Q: What does PET-MAD-S 1.6 (machine-learned potential) give for Zn3S2Te (P3m1) ((0001)-plane biaxial strain: -1.5%)?
A: The mean atomic volume is 22 A^3/atom.

Q: What does DFT-LDA give for LiTlGeF6 (P312)?
A: The mean atomic volume is 14 A^3/atom.